DFT results

Calculations on an O atom (bonded to 2 In, 1 Ga and 1 Zn at 1.89 to 2.29 Å) in amorphous InGaZnO4 (defect-free, quenched sample 7) with r2SCAN meta-GGA (remark: such values missed their lab check; a learned potential made the glass) yield a ¹⁷O quadrupole coupling C_Q (eQV_zz/h) of 2.90 MHz and an EFG asymmetry parameter η of 0.79.